First-principles data

r²SCAN predicts that CuBiF4 (R-3m) has a calculated band gap of 1.06 eV.